Computed values

Calculations on VTcBr2Cl4 (C2) with r2SCAN+U+rVV10 yield a net magnetic moment μ of 0.0 μB per atom.
With DFT (r2SCAN), we obtain for copper iron sulfide (CuFeS$_{2}$) (F-43m) a net magnetic moment μ of 0.0 μB per atom.
Calculations on Br1 H1 Pb3 S3 (Cm) with r2SCAN+rVV10 yield a net magnetic moment μ of 0.0 μB per atom.
Calculations on Cs2PoF6 (Cmcm) with hybrid DFT (HSE06) yield a net magnetic moment μ of 0.0 μB per atom.
With DFT (r2SCAN), we obtain for Mn1 P1 Se4 (I-4) a net magnetic moment μ of 0.7 μB per atom.
With DFT-PBE, we obtain for rhombohedral antimony a net magnetic moment μ of 0.0 μB per atom.
With DFT (r2SCAN), we obtain for O6 Ra2 Sr1 Te1 (Fm-3m) a net magnetic moment μ of 0.0 μB per atom.
With r2SCAN+rVV10, we obtain for Au1 Cl3 Rb1 (P2$_{1}$/c) a net magnetic moment μ of 0.0 μB per atom.
With DFT (r2SCAN), we obtain for Pd1 Si2 (Fm-3m) a net magnetic moment μ of 0.0 μB per atom.
With r2SCAN+rVV10, we obtain for neptunyl fluoride (NpO$_{2}$F$_{2}$) (R-3m) a net magnetic moment μ of 0.0 μB per atom.
Calculations on LiPO3 (Pbcn) with hybrid DFT (HSE06) yield a net magnetic moment μ of 0.0 μB per atom.
Calculations on C4 Mg1 Na2 (P-4m2) with DFT (r2SCAN) yield a net magnetic moment μ of 0.0 μB per atom.
With r2SCAN+U+rVV10, we obtain for TlVI4 (I41/a) (remark: the magnetic order is undecided) a net magnetic moment μ of 0.0 μB per atom.
With DFT (r2SCAN), we obtain for B1 F5 Pb1 (P-42$_{1}$m) a net magnetic moment μ of 0.0 μB per atom.
With r2SCAN+U, we obtain for ordered Rb$_{0.5}$Na$_{0.5}$NiF$_{3}$ (P4mm) a net magnetic moment μ of 0.0 μB per atom.
With r2SCAN+rVV10, we obtain for K2CuBe3P3 (P63mc) a net magnetic moment μ of 0.0 μB per atom.
With DFT-PBE, we obtain for Be4 N4 Si1 (Cmcm) a net magnetic moment μ of 0.0 μB per atom.
With DFT (r2SCAN), we obtain for Ir1 Lu5 Sb2 (I4/mcm) a net magnetic moment μ of 0.0 μB per atom.
With r2SCAN+U, we obtain for Cr2 Na1 O4 (P2$_{1}$/m) (remark: the magnetic order is undecided) a net magnetic moment μ of 0.7 μB per atom.
Calculations on Pt2 Sc3 (R-3) with DFT (r2SCAN) yield a net magnetic moment μ of 0.0 μB per atom.
With r2SCAN+rVV10, we obtain for ordered Cs$_{0.5}$K$_{0.5}$CdCl$_{3}$ (Fm-3m) a net magnetic moment μ of 0.0 μB per atom.
With DFT (r2SCAN), we obtain for LaPt4Cd (F-43m) a net magnetic moment μ of 0.0 μB per atom.
Calculations on Mn3CuZn (I4mm) with DFT (r2SCAN) yield a net magnetic moment μ of 0.7 μB per atom.
With r2SCAN+rVV10, we obtain for Br3 Cs1 In1 (P2$_{1}$/c) a net magnetic moment μ of 0.0 μB per atom.
With DFT (r2SCAN), we obtain for Li4MgP2 (Pmm2) a net magnetic moment μ of 0.0 μB per atom.
With DFT (r2SCAN), we obtain for Co1 Ni1 Se2 Tl1 (P4/nmm) a net magnetic moment μ of 0.3 μB per atom.
Calculations on Ga1 Li1 S4 Si1 (I-4) with DFT (r2SCAN) yield a net magnetic moment μ of 0.0 μB per atom.
With r2SCAN+rVV10, we obtain for palladium(II) chloride (PdCl$_{2}$) (C2/m) a net magnetic moment μ of 0.0 μB per atom.
With r2SCAN+rVV10, we obtain for ordered K$_{0.5}$Li$_{1.5}$S (P-3m1) a net magnetic moment μ of 0.0 μB per atom.
Calculations on Fe2 Ni1 O6 Ti1 (R3) with DFT-PBE yield a net magnetic moment μ of 0.0 μB per atom.
Calculations on magnesium manganite (MgMn$_{2}$O$_{4}$) (I4$_{1}$/a) with r2SCAN+U yield a net magnetic moment μ of 0.0 μB per atom. As measured, MgMn2O4 (phase not stated) has a saturation moment per atom of 0.029 μB (4.2 K, approximate).
With DFT (r2SCAN), we obtain for Ag2 O1 Rb6 S1 (Fm-3m) a net magnetic moment μ of 0.0 μB per atom.